First-principles data

formula & space group & functional & result \\
\hline
Au2AgPd5In2 & Pm & DFT (PBEsol) & mean separation ⟨d⟩ between silver and its 12 closest neighbors 2.877 Å; mean separation ⟨d⟩ between palladium and its 12 closest neighbors 2.858 Å \\
Ti3Ag & Imm2 & DFT (PBE) & mean separation ⟨d⟩ between silver and its 12 closest neighbors 2.891 Å \\